Tl2KVF6 [#225]; GGA-PBEsol; calculated density 5.941 g/cm3; average nearest-neighbor distance ⟨d_NN⟩ 2.228 Å; lattice parameter along the a axis 8.816 Å; average of the 12 shortest interatomic distances from the Tl site 3.128 Å